| Crystal | Method | Interfacial distance [Å] |
|---|---|---|
| Cu(111) deposited on CaO(001) | r2SCAN+rVV10 | 2.58 |
| Mo(110) deposited on TiSi(210) | r2SCAN+rVV10 | 1.87 |
| CoAl(110) deposited on polar orthorhombic hafnia-type ZrO2(100) | r2SCAN+rVV10 | 1.41 |
| TiAl(101) deposited on NiSi(011) | r2SCAN+rVV10 | 1.87 |